Crystal & Space group & Case & Theory & Result \\
\hline
L12 PtAu$_3$ & - & -1% [111] uniaxial strain & GGA-PBEsol & volume 16.7 Å³ per atom \\
rhombohedral Ag4 Cr3 Fe1 O8 & R$\bar{3}$m, #166 & - & PBE+U & lattice parameter a 6.061 Å; c-axis lattice parameter 17.84 Å \\